Calculated properties

## Ag3 Al6 Au1 Sr2 (space group P-6m2)
PBEsol results
volume: 19.7 Å³/atom

## F6 Ni1 Zr1 (space group Fm-3m)
PET-OMat-S (machine-learned potential) results
volume: 16.5 Å³/atom